At the SOGGA level, the (001) face of indium(I) selenide (space group #63) (6.0 Å film) (remark: doubtful: it includes the strain energy of another functional's geometry) shows a surface energy of 0.3 J/m².

At the DFT-r2SCAN level, the (100) face of Y2Pt2Bi (space group #127) (11.8 Å film) shows a surface energy of 1.2 J/m².

At the DFT-PBEsol level, the (010) face of Cu2CdSiSe3Te (space group #8) (4.1 Å film) shows a surface energy of 0.4 J/m².

According to DFT-r2SCAN, the (010) face of Ga2SSeTe (space group #8) (3.9 Å film) has a surface energy of 0.3 J/m².

According to DFT-PBEsol, the (010) surface of ScBi3Se6 (space group P21/m) (6.0 Å film) has a surface energy of 0.6 J/m².

According to DFT-PBEsol, the (100) face of D022 MoNi3 (3.5 Å film) has a surface energy of 2.9 J/m².

According to MACE-MPA-0 (machine-learned potential), the (110) face of K2Pd2CoS4 (space group #69) (10.5 Å film) has a surface energy of 0.6 J/m².

According to DFT-HSE06, the (010) face of Au3GeSb (space group #2) (18.7 Å film) (remark: doubtful: it includes the strain energy of another functional's geometry) has a surface energy of 0.4 J/m².

According to r²SCAN+D3(BJ)-ATM, the (110) surface of CaCuO2 (space group Cmmm) (8.1 Å film) has a surface energy of 1.5 J/m².

At the DFT (LDA) level, the (001) face of Zr2Zn3 (space group #63) (4.2 Å film) (remark: doubtful: it includes the strain energy of another functional's geometry) shows a surface energy of 2.1 J/m².

At the DFT-PBEsol level, the (110) face of NbRu5Si4 (space group #123) (4.1 Å film) shows a surface energy of 2.3 J/m².

According to DFT-PBEsol, the (101) face of Mn4FeAl5 (space group #123) (11.0 Å film) has a surface energy of 2.4 J/m².